Hf6Al2CN (C2/m), (110) surface, 6.3 Å film by DFT (PBEsol) → mean distance to the nearest neighbour 2.275 Å, distance between the film's outermost nuclei 5.200 Å, shortest distance between two atoms 2.026 Å
(10-10)-oriented AlSc₂N₃ surface (P-3m1, no. 164), 8.1 Å film by DFT (PBE) → mean distance to the nearest neighbour 2.007 Å, distance between the film's outermost nuclei 6.771 Å, shortest distance between two atoms 1.893 Å
(010)-oriented AlBN₂ surface (Cm, no. 8), 8.2 Å film by DFT (PBE) → mean distance to the nearest neighbour 1.571 Å, distance between the film's outermost nuclei 7.032 Å, shortest distance between two atoms 1.441 Å
(110)-oriented RuTiTe surface (F-43m, no. 216), 4.3 Å film by DFT (r2SCAN) → mean distance to the nearest neighbour 2.381 Å, distance between the film's outermost nuclei 2.883 Å, shortest distance between two atoms 2.244 Å
(100)-oriented AlIn₂As₂Sb surface (Imm2, no. 44), 6.5 Å film by DFT (r2SCAN) → mean distance to the nearest neighbour 2.590 Å, distance between the film's outermost nuclei 5.086 Å, shortest distance between two atoms 2.445 Å
(110)-oriented Li₂ClF surface (P4/mmm, no. 123), 11.8 Å film by DFT (r2SCAN) → mean distance to the nearest neighbour 2.142 Å, distance between the film's outermost nuclei 10.08 Å, shortest distance between two atoms 1.858 Å
Pt, (111) film, about 12 Å thick, with Cu for the outermost Pt by DFT (PBE) → mean distance to the nearest neighbour 2.660 Å, height between the outermost atoms 8.796 Å, distance from a replaced site to the nearest atom of the rest of the film 2.624 Å
(001)-oriented rock-salt lithium chloride surface, 10.2 Å film by DFT (PBEsol) (remark: doubtful) → mean distance to the nearest neighbour 2.485 Å, shortest distance between two atoms 2.438 Å
(100)-oriented Al₆Co surface (C2/m, no. 12), 8.6 Å film by DFT (PBE) → mean distance to the nearest neighbour 2.483 Å, distance between the film's outermost nuclei 7.614 Å, shortest distance between two atoms 2.397 Å
Mo₃Se₂S₄, atomically thin sheet by DFT (PBE) → mean distance to the nearest neighbour 2.440 Å, height between the outermost atoms 3.456 Å, lattice constant a 5.586 Å, mean distance from Se to its 3 nearest neighbours 2.547 Å, mean distance from S to its 3 nearest neighbours 2.410 Å
LiCuO (I4/mmm), (110) surface, 12.0 Å film by DFT (PBE) → mean distance to the nearest neighbour 1.895 Å, distance between the film's outermost nuclei 10.08 Å, shortest distance between two atoms 1.847 Å
CdCl2-type magnesium chloride, atomically thin sheet, 1 layer by PBE+D3(BJ) → mean distance to the nearest neighbour 2.508 Å, height between the outermost atoms 2.765 Å, lattice constant a 3.625 Å